Calculated properties

According to r2SCAN+U, FeUO₄ (iron uranate) [Pca2₁] has an average volume of iron atoms by Bader partitioning of 9.2 Å3, an average volume of uranium atoms by Bader partitioning of 14.5 Å3 and an average volume of oxygen atoms by Bader partitioning of 13.2 Å3.
At the DFT (r2SCAN) level, ThOs2B2 [Fddd] shows a Bader partial charge averaged over Th sites of 1.89 e, a Bader partial charge averaged over Os sites of -0.67 e and a Bader partial charge averaged over B sites of -0.28 e.